DFT results

formula  case  theory  remark  bond length C-H [Å]  bond length C-C [Å]  height above the adsorbate-free surface's top heavy atom [Å]
α-cristobalite SiO2(101) containing 4.9 Si–H bonds per nm²  C atom (in C2H5O2; bonded to 3 H and C) of reacted acetic acid (turned into C2H5O2 (with H from the slab, on Si)), adsorbed at an areal density of 0.61/nm²  r2SCAN+rVV10  other products may be lower  1.09  1.51  2.9